Simulation summary

| Compound | Space group | Case | Functional | Remark | Result |
|---|---|---|---|---|---|
| Ba2TiS2Te2 | I4/mmm | - | AM05 | - | calculated band gap 0.00 eV |
| BaSiF$_{6}$ (barium fluosilicate) | R$\bar{3}$, #148 | - | vdW-DF3-opt1 | - | hole eff. mass (directional harmonic avg.) 2.886 m_e |
| Hf$_{2}$AsP | R3m, #160 | - | hybrid DFT (HSE06) | - | calculated band gap 0.00 eV |
| Ba$_{4}$SiGeO$_{8}$ | Pmn2$_{1}$, #31 | - | hybrid DFT (HSE06) | - | a-axis length 5.881 Å; lattice parameter b 7.535 Å; c 10.44 Å; ρ 5.587 g/cm^3; mean nearest-neighbor separation 1.958 Å; distance from germanium to the closest atom in its first coordination shell 1.739 Å |
| GeSi$_{7}$ | P$\bar{4}$3m, #215 | +2.4% uniaxial strain along [111], other dimensions held | B1WC | - | calculated minimum direct energy gap 0.998 eV |
| Na$_{2}$Li$_{2}$HfO$_{4}$ | C2/m, #12 | - | hybrid DFT (HSE06) | - | calculated band gap 4.92 eV |
| Ti$_{2}$VSi$_{2}$ | P4/mbm, #127 | +0.5% uniaxial strain along [110] | hybrid DFT (HSE06) | - | minimum optical phonon frequency ω$_{min}$ at the Γ point (imaginary modes negative) 143.5 1/cm |
| Ni$_{3}$Zn$_{3}$Al | R$\bar{3}$m, #166 | - | WC | doubtful | density of electronic states g(E) within roughly 0.2 eV on either side of the Fermi level 0.352 states/eV per atom |
| LaAuPdGe$_{2}$ | I$\bar{4}$m2, #119 | - | MACE-MPA-0 (machine-learned potential) | - | C$_{44}$ 40.21 GPa; Poisson's ratio from the Hill-averaged bulk and shear moduli 0.342; v$_{L}$ (polycrystal) 3.735 km/s; S-wave velocity of the polycrystalline material 1.831 km/s; Debye temperature Θ$_{D}$ from the average sound velocity 223.7 K |
| Ta$_{6}$VCr$_{2}$Co$_{3}$ | Immm, #71 | - | DFT (r2SCAN) | doubtful | average nearest-neighbor distance around V (CN = 8) 2.682 Å |
| Ag$_{2}$CuAsS$_{4}$ | I$\bar{4}$, #82 | - | MS2 | doubtful: it includes the strain energy of another functional's geometry | ΔH$_{f}$ -0.07 eV/atom |
| YAgSeS | Cm | - | PET-OMAD-S (machine-learned potential) | - | arithmetic mean of the Voigt and Reuss shear moduli 19.85 GPa; Hill Young's modulus E$_{H}$ 52.31 GPa; highest zone-center phonon frequency of the computed cell 275.7 1/cm; enthalpy of mixing ΔH$_{mix}$ from the C2/m end members YAgS$_{2}$ and YAgSe$_{2}$ 8.199 meV atom⁻¹; Poisson's ratio from the Hill-averaged bulk and shear moduli 0.318; v$_{L}$ (polycrystal) 3.705 km/s |
| Mg$_{2}$CdZnO$_{4}$ | I$\bar{4}$2m, #121 | +2.4% biaxial strain in the (001) plane, other dimensions held | r²SCAN+D3(BJ) | without LO-TO splitting | maximum zone-center phonon frequency (no LO-TO splitting) 504 1/cm |
| TiNi$_{4}$Au | F$\bar{4}$3m, #216 | - | hybrid DFT (HSE06) | - | calculated band gap 0.00 eV |
| Ba$_{2}$Ag$_{2}$AsP | P$\bar{6}$m2, #187 | - | DFT-PBEsol | - | mean atomic volume 25.9 Å^3/atom |
| AgGaSnS$_{4}$ | I$\bar{4}$, #82 | - | hybrid DFT (HSE06) | - | calculated minimum direct energy gap 2.600 eV |